Simulation summary

Task: estimate the HSE result for monoclinic TlSr2Cr2OsO12 (C2/c).
Answer: theoretical band gap 0.78 eV